DFT results

Within HSE06 on r2SCAN geometries, the O atom (of those within 4 Å) whose 1s level changes most at interstitial H (charge -1) in a-InGaZnO4 (cooling rate 3 K/ps) (remark: such values missed their lab check; a learned potential made the glass; most sites include a lasting rearrangement of the glass; most sites probably have a lower form) is found to have an average magnitude of C_Q = e²qQ/h for ¹⁷O across 28 sites of 4.02 MHz, a min abs(C_Q) of ¹⁷O over 28 sites of 2.10 MHz, an unsigned ¹⁷O QCC (C_Q), max. over 28 sites of 6.24 MHz, a 1σ dispersion in the magnitude of C_Q (e²qQ/h) for ¹⁷O over 28 sites of 1.15 MHz, an unsigned ¹⁷O QCC (C_Q), avg. of the 3 O(2 Ga, 1 Zn) sites of 4.51 MHz and a size of the quadrupole coupling C_Q of ¹⁷O (mean over the 5 sites where it's bonded to 2 In, 1 Ga and 1 Zn) of 3.55 MHz.